Calculated properties

Cr2YRbO6 (space group P4/mmm) (uniaxial ε_[100] = -3.6%, ε_⊥ = 0) was studied in GGA-PBE, where its mean nearest-neighbour (NN) spacing equals 2.028 Å, its shortest bond length from O to its first coordination sphere equals 1.840 Å and its largest O–ligand distance in the first coordination shell equals 1.968 Å.
Within GGA-PBEsol, AlGaP2 (space group Cm) ((001)-plane biaxial strain: +1.6%, cell clamped out of plane) is found to have a mean nearest-neighbour (NN) spacing of 2.380 Å, a shortest bond length from Ga to its first coordination sphere of 2.377 Å and a largest Ga–ligand distance in the first coordination shell of 2.390 Å.
SnGeBi4Te8 (space group C2/m) ((001)-plane biaxial strain: -2.25%, cell clamped out of plane) was studied in GGA-PBE, where its mean nearest-neighbour (NN) spacing equals 3.030 Å, its shortest bond length from Te to its first coordination sphere equals 2.962 Å and its largest Te–ligand distance in the first coordination shell equals 3.350 Å.
Within GGA-PBEsol, C54 TiGe2 (space group Fddd) (applied [001]–[010] shear of +4.5%) is found to have a mean nearest-neighbour (NN) spacing of 2.602 Å, a shortest bond length from Ti to its first coordination sphere of 2.602 Å and a largest Ti–ligand distance in the first coordination shell of 2.889 Å.
ZnGeN2 (space group P-6m2) (lattice fixed to that of ZnSiN2) was studied in PBE+D3(BJ), where its mean nearest-neighbour (NN) spacing equals 1.814 Å and its Ge-site bond length averaged over the 3 nearest neighbours equals 1.814 Å.
Within r²SCAN, K2PdCl4 (space group P4/mmm) (+3.6% biaxial strain in the (100) plane, other dimensions held) is found to have a mean nearest-neighbour (NN) spacing of 2.604 Å, a shortest bond length from K to its first coordination sphere of 3.288 Å and a largest K–ligand distance in the first coordination shell of 3.337 Å.
Within GGA-PBEsol, Ru2Co (space group Fm-3m) (lattice fixed to that of CoCu2) is found to have a mean nearest-neighbour (NN) spacing of 2.352 Å and a Ru-site bond length averaged over the 4 nearest neighbours of 2.352 Å.
NbLaC2 (space group P4/mmm) (lattice fixed to that of ScNbC2) was studied in GGA-PBEsol, where its mean nearest-neighbour (NN) spacing equals 2.232 Å and its La-site bond length averaged over the 6 nearest neighbours equals 2.249 Å.
Within r²SCAN, wurtzite InP (space group P63mc) (+2% uniaxial strain along [0001], other dimensions held) is found to have a mean nearest-neighbour (NN) spacing of 2.568 Å, a shortest bond length from In to its first coordination sphere of 2.568 Å and a largest In–ligand distance in the first coordination shell of 2.595 Å.
ZnPbSSe (space group P63mc) (lattice fixed to that of PbCdSSe) was studied in rev-vdW-DF2, where its mean nearest-neighbour (NN) spacing equals 2.603 Å and its Zn-site bond length averaged over the 4 nearest neighbours equals 2.500 Å.
Within GGA-PBE, NbTaP2 (space group Imm2) (uniaxial ε_[010] = +2.25%, ε_⊥ = 0) is found to have a mean nearest-neighbour (NN) spacing of 2.553 Å, a shortest bond length from P to its first coordination sphere of 2.546 Å and a largest P–ligand distance in the first coordination shell of 2.569 Å.
Within GGA-PBEsol, Al3InO6 (space group R3) ((11-20)-plane biaxial strain: +3%, cell clamped out of plane) is found to have a mean nearest-neighbour (NN) spacing of 1.924 Å, a shortest bond length from O to its first coordination sphere of 1.885 Å and a largest O–ligand distance in the first coordination shell of 2.112 Å.